DFT results

When NbPSe (Immm) (+3% [010] uniaxial strain, lateral dimensions fixed) is calculated with PET-MAD-S 1.6 (machine-learned potential), the E(ε) − E(0) is 5.925 meV/atom and the σ (uniaxial, tension positive) is 2.708 GPa. We ran r²SCAN on GaAl2P2As (Imm2) (+4.5% shear strain between [001] and [100]) and found that its E(ε) − E(0) is 8.778 meV/atom and its shear stress σ_s is 2.942 GPa. We ran PET-OMAD-S (machine-learned potential) on Cs2AgBiBr6 (P4/mmm) (+4.5% uniaxial strain along [100]) and found that its E(ε) − E(0) is 8.885 meV/atom and its σ (uniaxial, tension positive) is 1.655 GPa. We ran MACE-MPA-0 (machine-learned potential) on Mg2CdZnO4 (P4/mmm) (-1% biaxial strain in the (100) plane) and found that its E(ε) − E(0) is 1.580 meV/atom and its average in-plane normal stress (+ tensile, − compressive) is -2.351 GPa. When Ta2Nb2AsP3 (C2) ([100] axis strained uniaxially by +2%) is calculated with r²SCAN, the E(ε) − E(0) is 7.263 meV/atom and the σ (uniaxial, tension positive) is 7.169 GPa. When ScInO3 (R32) (+1% [1-100] uniaxial strain, lateral dimensions fixed) is calculated with GGA-PBEsol, the E(ε) − E(0) is 1.092 meV/atom and the σ (uniaxial, tension positive) is 2.879 GPa. We ran GGA-PBEsol on Y3In2Al3N8 (Cm) (ε_biax = -1.6% in the (001) plane) and found that its E(ε) − E(0) is 7.532 meV/atom and its average in-plane normal stress (+ tensile, − compressive) is -6.319 GPa. We ran MACE-MPA-0+D3(BJ) (machine-learned potential) on In2Ga2AlSb5 (R3m) (ε_biax = +1.5% in the (0001) plane) and found that its E(ε) − E(0) is 4.283 meV/atom and its average in-plane normal stress (+ tensile, − compressive) is 1.443 GPa. When Sr2TiSnO6 (Fm-3m) (ε_biax = -2% in the (001) plane) is calculated with GGA-PBEsol, the E(ε) − E(0) is 12.56 meV/atom and the average in-plane normal stress (+ tensile, − compressive) is -8.068 GPa. When InGa2As3 (I-4m2) (+1.6% biaxial strain in the (001) plane) is calculated with GFN1-xTB (tight binding), the E(ε) − E(0) is 2.761 meV/atom and the average in-plane normal stress (+ tensile, − compressive) is 1.099 GPa. We ran PET-OMAD-S (machine-learned potential) on PtNi3Si4 (Cmc21) ([010] axis strained uniaxially by +0.8%) and found that its E(ε) − E(0) is 0.339 meV/atom and its σ (uniaxial, tension positive) is 1.097 GPa. We ran PBE+D3(BJ) on AgInCl4 (C2/m) (ε_biax = -1.5% in the (100) plane) and found that its E(ε) − E(0) is 2.371 meV/atom and its average in-plane normal stress (+ tensile, − compressive) is -0.927 GPa.